Sn₃AuCa₄ [#123] was studied in r²SCAN, where its field gradient Vzz (Au) equals 13.3 ×10²¹ V/m², its field gradient's asymmetry (Au) equals 0.00, its quadrupole coupling size (Au) equals 176 MHz and its highest NQR line (Au) equals 88.0 MHz.
Within r²SCAN with HSE06 band edges, Si on V's site in SrSnV2O8 [C2/c] (in the growth that favours it most) is found to have a formation energy with Fermi level in mid gap of 1.60 eV.
ZnCdO₂ [#115] was studied in GW (G₀W₀@r²SCAN), where its theoretical least direct gap equals 1.53 eV, its theoretical band gap with spin-orbit coupling equals 1.51 eV and its theoretical least direct gap with spin-orbit coupling equals 1.51 eV.
Within r²SCAN with HSE06 band edges, O replacing F in Bi₄AgF₁₃ [#82] (2c site at fractional coordinates (0, 0.5, 0.25), growth optimized for forming this defect) (remark: further charges may be stable) is found to have a formation energy with Fermi level at valence band top (charge 0) of 1.51 eV.
Within r²SCAN, Np₂NaK₂O₇ [#36] is found to have a volume of 16.5 Å³/atom.
CaGeS₃O₁₂ [#161] (T = 300 K) was studied in r²SCAN, where its four phonon percent of heat carrying phonons scattering equals 15 and its tunnelling percent of conductivity equals 23.
A K-on-Na antisite defect in TaNdNaKO₅ [#129] (under the most favorable growth conditions for the defect) was studied in r²SCAN with HSE06 band edges (remark: further charges may be stable), where its formation energy with Fermi level in mid gap equals 0.54 eV.
Ag₄MgLa₃ [#123] was studied in r²SCAN, where its universal anisotropy index equals 1.6.
VCoSi [Pnma] was studied in r²SCAN, where its electrons per atom (filled shells, V 3d) equals 4.0, its band centre from the valence band top (filled shells, V 3d) equals -1.98 eV, its electrons per atom (filled shells, Co 3d) equals 8.0, its band centre from the valence band top (filled shells, Co 3d) equals -2.15 eV, its electrons per atom (filled shells, Si 3p) equals 3.1 and its band centre from the valence band top (filled shells, Si 3p) equals -3.99 eV.
TiZr₂Si₂ [#127] was studied in r²SCAN, where its Curie Weiss temperature equals -191 K.
Within r²SCAN with spin–orbit coupling, mobile electrons in lutetium pyrosilicate (Lu₂Si₂O₇) [#96] is found to have a Seebeck coefficient at 600 K (doping 1e+21 per cm³) of -48 μV/K.
RuFe₃Nb₂ [#194] was studied in r²SCAN with spin–orbit coupling, where its orbital moments (spins along c, Nb) equals 0.003 μB, its orbital moments (spins along c, Fe) equals 0.053 μB and its orbital moments (spins along a, Nb) equals 0.001 μB.